DFT results

Calculations on substitutional tungsten in diamond (carbon) (charge +1, spin 1/2, about D2d symmetry, nucleus: C with 4 C at 1.50 to 1.56 Å, 2.61 Å from the atom with the most spin, mean of 8 alike) with DD-PBE0 on HSE06 geometries yield an isotropic ¹³C hyperfine coupling constant of 32.7 MHz, an anisotropic ¹³C HFC A_aniso (A∥ = A_iso + 2A_aniso) of 2.44 MHz and a spin-up minus spin-down electron count in the atom's Voronoi cell of 0.019 electrons.